| Formula | Symmetry | Theory | Remark | Effective mass of electrons [m_e] |
|---|---|---|---|---|
| Sc$_{4}$AlN$_{5}$ | Immm, #71 | DFT-r2SCAN | doubtful | 0.29 |
| Rb$_{2}$HgGeSe$_{4}$ | I$\bar{4}$, #82 | r2SCAN+D3(BJ) | - | 0.33 |
| LaLuNb$_{2}$O$_{8}$ | Cm, #8 | DFT-r2SCAN | doubtful | 1.45 |
| Cd$_{2}$GeSe$_{4}$ | I$\bar{4}$2m, #121 | r2SCAN+D3(BJ)-ATM | - | 0.19 |
| GaPOS3 | P1 | mTASK | doubtful | 0.91 |
| CdHgTeSe | Cm | mTASK | - | 0.07 |
| KNaPH | P3m1 | vdW-DF2 | - | 0.24 |
| MgCdSn2P4 | I-4 | r2SCAN+D3(BJ)-ATM | - | 0.13 |
| HfSn$_{2}$GeO$_{8}$ | Cmm2, #35 | DFT-PBEsol | - | 0.27 |
| Ca$_{2}$SnTe$_{3}$ | Immm, #71 | DFT (LDA) | - | 0.12 |
| AlGa$_{3}$Se$_{8}$ | P1, #1 | r2SCAN+D4 | - | 0.34 |
| YSO | Cmce, #64 | r2SCAN+rVV10 | doubtful | 0.53 |
| Au$_{2}$GaAlO$_{4}$ | P$\bar{6}$m2, #187 | r2SCAN+D4 | - | 0.55 |
| Pb$_{3}$Sn$_{3}$Se$_{2}$S$_{4}$ | P1, #1 | BEEF-vdW | doubtful | 0.30 |
| AlInO$_{2}$ | I4mm, #107 | HLE17 | - | 0.31 |
| Zn$_{2}$SnGeN$_{4}$ | I$\bar{4}$, #82 | DFT-r2SCAN | - | 0.12 |
| Li$_{3}$TaSe$_{4}$ | P$\bar{4}$3m, #215 | DFT-PBEsol | doubtful | 1.57 |
| TiSnS$_{4}$ | P222$_{1}$, #17 | DFT (LDA) | - | 0.71 |
| SnNbAsO$_{6}$ | P312, #149 | DFT-HSE06 | - | 0.87 |
| Rb$_{2}$SrCd$_{2}$O$_{4}$ | C2/m, #12 | DFT-HSE06 | - | 0.43 |
| Sr3Hf2PbO9 | P-3m1 | TM | - | 0.47 |
| NaLi3HfS4 | P-43m | vdW-DF3-opt1 | - | 1.04 |
| MgHgGe$_{2}$As$_{3}$P | P1, #1 | HISS | - | 0.09 |
| Rb$_{2}$CdSnBr$_{6}$ | R3, #146 | DFT-r2SCAN | - | 0.33 |